Computed values

1. Al₂MoNbTi₄ (I4/mmm, no. 139): DFT (r2SCAN) bulk modulus K 144 GPa
2. SnNi (P6₃/mmc, no. 194): DFT (r2SCAN) net magnetization 0.00 Bohr magnetons per atom
3. PtYAs (P6₃/mmc, no. 194): r2SCAN+rVV10 net magnetization 0.00 Bohr magnetons per atom
4. PbNiO3 (R3c): r2SCAN+U net magnetization 0.00 Bohr magnetons per atom
5. NiAgRb₂F₆ (Fm3̄m, no. 225): DFT (r2SCAN) ΔEf -2.36 eV/atom
6. Li₅CSe₂ (Immm, no. 71): DFT (r2SCAN) ΔEf -1.06 eV/atom
7. LaTe (P6₃/mmc, no. 194): DFT (r2SCAN) modulus of rigidity (G) 25 GPa, elastic modulus (E) 66 GPa
8. Mg₉S₈F₂ (R3̄m, no. 166): DFT (PBE) average volume per atom 16.7 Å³ per atom
9. AgAlTe2 (P-4m2): DFT (r2SCAN) crystal density 5.27 g/cm³, formation energy ΔEcp relative to the most competing phases 30 meV per atom, cohesive energy per atom 3.16 eV/atom
10. AcMnO3 (Pm-3m): DFT (r2SCAN) ΔEf -3.02 eV/atom
11. Hf₂N₂Te (Fmm2, no. 42): hybrid DFT (HSE06) theoretical band gap 0.48 eV
12. Cu2MgS2 (P-3m1): PBEsol, harmonic lowest Γ-point optical phonon frequency (PBEsol, negative if imaginary) 117 cm⁻¹, highest zone-centre vibrational frequency in PBEsol neglecting LO–TO splitting 314 cm⁻¹, PBEsol-calculated frequency of the lowest-lying cell-doubling phonon (negative for an unstable mode) 49 cm⁻¹, PBEsol frequency of the most unstable phonon mode (negative, or 0 if no mode is unstable) 0 cm⁻¹, ω_max (PBEsol phonons) 361 cm⁻¹, average phonon frequency (PBEsol) 179 cm⁻¹
13. Rh₄Ni₇H₄ (I4/mmm, no. 139): DFT (r2SCAN) (remark: the magnetic order is undecided) maximum on-site magnetic moment 0.80 Bohr magnetons, net magnetization 0.31 T, absolute value of the spin polarization at EF 34 %, energy of the lowest non-ferromagnetic order relative to the ferromagnetic state 3 meV per magnetic atom
14. MgRh4As2 (P42/mnm): DFT (r2SCAN) crystal density 8.83 g/cm³, cohesive energy per atom 4.61 eV/atom, density of states at the Fermi level 0.42 per eV per atom
15. KEuO2 (R-3m): DFT (r2SCAN) modulus of rigidity (G) 45.5 GPa, elastic modulus (E) 115 GPa
16. CaZnN (P4/nmm): DFT (r2SCAN) ΔEf -0.60 eV/atom